First-principles data

compound; symmetry; theory; result
BaFeSi4O10; P21212; r²SCAN+U; "gain of a spin spiral over the lowest collinear order 0.0 meV per magnetic atom; angle from collinear of the spiral's nearest spins that turn 0.00 °; twist of the spin spiral 0 ° per nm"
NiMn2WO6; R3; r²SCAN+U; gain of a spin spiral over the lowest collinear order 0.5 meV per magnetic atom
MnCoNi2Ge2; P-3m1; r2SCAN; "gain of a spin spiral over the lowest collinear order 0.0 meV per magnetic atom; twist of the spin spiral 0 ° per nm; angle from collinear of the spiral's nearest spins that turn 0.00 °"
monoclinic MoFe2O6; P2_1/c; r²SCAN+U; "gain of a spin spiral over the lowest collinear order 5.3 meV per magnetic atom; twist of the spin spiral 235 ° per nm; period of the spin spiral 15 Å; angle from collinear of the spiral's nearest spins that turn 48 °"